Simulation summary

GGA-PBEsol predicts that RuCo₂Pt₅Ni₂ in P2/m has a K0 of 262 GPa.